DFT results

| compound | symmetry | case | theory | remark | result |
|---|---|---|---|---|---|
| the gas-phase ion-pair formation e⁻ + SF4 → SF3⁺ + F⁻ + e⁻ | - | - | r2SCAN-D4//ωB97X-D3(BJ) | not checked against measurements | thermochemical onset at 0 K 9.18 eV |
| orthorhombic PtSi (platinum monosilicide) | Pnma | unsupported (010) film with a thickness of 0.9 nm, made, 5 monolayers | RPBE on rescaled r2SCAN geometries | not checked against measurements | E − E_bulk per atom at 0 K 0.264 eV atom⁻¹; excess energy normalized by the nominal surface area at 0 K 1.24 J/m2 |
| Al(111) with its terrace covered by 0.9 Cl per nm² | - | etch step *AlCl2 + *Cl → AlCl3(g) (the Al is an adatom, and takes Cl from the terrace), 1.10 nm² supercell | r2SCAN+rVV10 | not checked against measurements | activation energy barrier 0.11 eV; barrier for the reverse step, starting from the adsorbed products 0.44 eV; effective barrier including desorption, defined as the largest rise from any state to a later state 1.19 eV |
| a-MoO3 (4.1 OH/nm², model of Mo native oxide) vs. a-SiO2 (4.1 OH/nm²) | - | initial uptake of tricarbonyl(trimethylenemethane)ruthenium after the inhibitor 3-hexyne (100 Pa; a full layer wherever it stays), precursor gas at 10 Pa | transition-state theory on rev-vdW-DF2//r2SCAN+rVV10 (no better than guessing on published processes) | this method missed its lab check on sticking probabilities; first steps on ideal surfaces, not a film's selectivity; one patch of a glass that a learned potential made; the limits are for a further step that takes 1 s or no time; the reference surface relaxed to a lower form; the slab has a lower form; this approach missed its lab check on selectivity; uptake on oxidised Mo is rough | log₁₀ of uptake rate on oxidized Mo over SiO2 (lower limit, 250 °C) -0.1; log₁₀ of uptake rate on oxidized Mo over SiO2 (lower limit, 350 °C) -2.0; log10(rox-Mo/r_SiO2) upper bound (250 °C) 4.0; log10(rox-Mo/r_SiO2) upper bound (350 °C) 5.6 |
| gaseous MeCHO | - | name: acetaldehyde | binary-encounter-Bethe (BEB) theory on Hartree-Fock orbitals with an ωB97M-V threshold | not checked against measurements | Maxwellian electron-impact ionization rate coefficient at Te = 2 eV 8.8e-17 m³/s; Maxwellian electron-impact ionization rate coefficient at Te = 3 eV 7.8e-16 m³/s; Maxwellian electron-impact ionization rate coefficient at Te = 5 eV 5.8e-15 m³/s; Maxwellian electron-impact ionization rate coefficient at Te = 10 eV 3.5e-14 m³/s |
| (0001) face of bare ruthenium | - | ordered monolayer of the alkyne C6H10 (R-C≡CH → RCC* + ½ H2, R = butyl) | r2SCAN+rVV10 on rev-vdW-DF2 geometries | not checked against measurements; a small difference, which magnifies errors | ΔE per added molecule (3.97 → 4.54 molecules/nm², ΔE < 0 favorable) -2.3 eV; ΔE per added molecule (4.54 → 5.29 molecules/nm², ΔE < 0 favorable) -2.7 eV |
| densified SiO2 glass | - | one He atom, most favorable site in one cell, center to nearest glass atom 3.01 Å before insertion, shortest contact after insertion 3.01 Å for He–O | PBE0-D3(BJ) on r2SCAN+rVV10 geometries | not checked against measurements; the glass is a bond-switching model | energy of solution from the gas phase (negative if energetically favourable) -0.05 eV |
| monoclinic zirconium(IV) oxide | P21/c | arsenic substituting for zirconium (As_Zr), charge -1, atom: O with 1 As at 1.86 Å and 2 Zr at 2.13 to 2.14 Å, 1.9 Å from the defect | PBEsol ΔSCF on r2SCAN geometries | such values missed their lab check | ΔEB(O 1s) relative to the same site in the perfect lattice 0.41 eV; O 1s core-level binding energy shift relative to the average over O sites in the perfect crystal 0.18 eV |
| carbon-doped oxide (SiCOH) with two CH3 for every three Si (amorphous Si27C18O45H54 model) | - | reaction Si-CH3 + HCl → Si-Cl + CH4 of one molecule with one Si-CH3 bond, one bond chosen for a low TS, 1.84 Å long, coordination 3 O + 1 C at the attacked Si and 3 H + 1 Si at the leaving C, angles to the bond at that C 109°, 112°, 112° | r2SCAN on r2SCAN+rVV10 geometries | not checked against measurements; the glass is a bond-switching model | insertion energy of the intact molecule from the gas phase to a site beside the bond in the empty glass -0.15 eV |
| Hf0.5Zr0.5O2 (Pbcn, SG 60) | - | εxx = εyy = -2% referred to the polar phase's (001) plane, this phase's own lowest-energy orientation, one SQS realization, Hf16Zr16O64 | HSE06 on r2SCAN+rVV10 geometries | not checked against measurements | HOMO offset relative to the polar Pca2_1 film, with levels aligned at the anions -0.43 eV; CBM position referenced to the CBM of the polar Pca21 film, using anion alignment 0.17 eV |
| gas-phase dissociation EtOH → CH2CH2OH + H | - | parent molecule: ethanol | ωB97M-V//ωB97X-D3(BJ) | not checked against measurements | bond dissociation energy at 0 K 4.31 eV |
| NiCl2 bulk | R-3m | etch reaction NiCl2(s) + NH3(g) → NiCl2(NH3)(g) | ωB97M-V//r2SCAN+rVV10 | only r2SCAN+rVV10 has a lab check's verdict | overall reaction energy per removed atom 1.33 eV |
| fluorinated In2O3(111) surface of the bixbyite phase at a F coverage of 3.4 nm⁻² | - | reaction InH* + F* + H2(g) → InH2* + HF(g) at a top In atom (originally bonded to 3 O and 3 F), 1.78 nm² supercell | HSE06-D3(BJ)//r2SCAN+rVV10 | not checked against measurements; a state may be metastable | reaction energy ΔE for taking up the ligand 1.38 eV |
| F-43m GaAs containing 6.9×10²⁰ cm⁻³ of Ge_As defects (3.12% of As sites) | - | periodic dopants in charge state q = 0, undoped lattice parameters from r2SCAN, w/o SOC | HSE06 on r2SCAN geometries | not checked against measurements | root-mean-square matrix element for hole scattering by dopants, multiplied by the cell volume, at wavevector transfer 0.55 Å⁻¹ and 0.27 eV from the band edge 81 eV Å³ |
| gaseous SiH3Cl⁻ | - | doublet, anion of: chlorosilane | ωB97X-D3(BJ) | the ion is at best metastable | smallest silicon–hydrogen internuclear separation (central atom to ligand) 1.499 angstrom; maximum centre-to-ligand Si–H distance 1.554 angstrom; Si–Cl separation 2.491 angstrom; Cl-Si-H bond angle (min.) 92 °; largest Cl–Si–H bond angle 160 °; min ∠H-Si-H 100 ° |
| reactant complex of the gas-phase reaction Ru(EtCp)2 + C6H5OH → Ru(OC6H5)(EtCp) + EtCpH | - | singlet; second reactant: a molecular model of a phenolic hydroxyl; surface modeled: an oxidised carbon mask, or a resist; EtCpH: 1-ethylcyclopentadiene | PW6B95-D3(BJ)//ωB97X-D3(BJ) | not checked against measurements | enthalpy relative to the separated reactants at 298 K -34.5 kJ mol⁻¹ |
| an adlayer of atomic N on Si-terminated ZrSi2(021) (axes c < a < b) | - | 0.92 nm² cell | rev-vdW-DF2 | - | surface work function at 1.1 adsorbates/nm² 4.81 eV; mean net charge per adsorbate from Bader analysis, coverage 1.1 per nm² -2.08 e; surface work function at 4.4 adsorbates/nm² 4.51 eV; mean net charge per adsorbate from Bader analysis, coverage 4.4 per nm² -2.09 e |
| isolated Sb atom adsorbed on a bare, distorted cubic TaN(100) slab | - | before reaction with the surface | r2SCAN+rVV10 | this method missed its lab check; the slab's magnetism may be an artefact; a soft, vacancy-free slab, unlike the real crystal | energy gain on adsorption of an isolated atom, E(slab) + E(free atom) − E(adatom/slab) 2.95 eV |
| CoSn-type NiIn | - | r2SCAN-relaxed structure | r2SCAN + SOC | - | (ρ₀λ)_a, constant mean free path 33.4 ×10⁻¹⁶ Ω m²; c-axis ρ₀λ figure of merit in the constant-mean-free-path approximation 6.08 ×10⁻¹⁶ Ω m²; resistivity times electron mean free path (same λ for all states, from the directional mean of the conductivity) 13.4 ×10⁻¹⁶ Ω m² |
| tetragonal (P42/nmc) ZrO2 with Y on 6.25% of the cation sites, compensating vacancies on 1.56% of the O sites and uncompensated vacancies on 1.56% of the O sites | - | stress-free, one quasi-random Zr30Y2O62 cell | HSE06 hybrid DFT | not checked against measurements | calculated energy gap (counting any defect levels) 2.1 eV |
| the gas-phase reaction SiH3Cl → SiH2Cl + H | - | - | r2SCAN-D4//PBE0-D3(BJ) | not checked against measurements | reaction enthalpy ΔrH at T = 298 K 364.6 kJ mol⁻¹ |
| amorphous In-Ga-Zn-O (In:Ga:Zn = 1:2:1) | - | O atom (bonded to 2 Ga and 1 Zn at 1.85 to 2.04 Å), quenched sample no. 4, free of defects | r2SCAN meta-GGA | such values missed their lab check; a learned potential made the glass | NQCC C_Q for ¹⁷O 4.46 MHz; electric field gradient asymmetry parameter 0.89 |
| Si2N2O | Cmc21 | Cu on Si's site, charge -2, spin 1/2, about C1 symmetry, nucleus: Si with 1 O at 1.63 Å and 3 N at 1.65 to 1.74 Å, 2.98 Å from the atom with the most spin | HSE06 hybrid DFT | - | spin-up minus spin-down electron count in the atom's Voronoi cell 0.003 electrons; s-orbital spin population in the atom's PAW sphere -0.001 electrons; d-projected spin magnetization within the atom's PAW sphere 0.002 electrons |
| Si-H scission by OH⁻ (aq., Si(OSiH3)3-H cluster for native Si oxide) | - | with 3 extra explicit water molecules and 1 M etchant, via an associative route | r2SCAN-D4/SMD//B3LYP-D4 | this method missed its lab check; the change with temperature is unreliable | log10 k (Eyring, per bond, k in s⁻¹, 80 °C, 1 M etchant) 5.3 |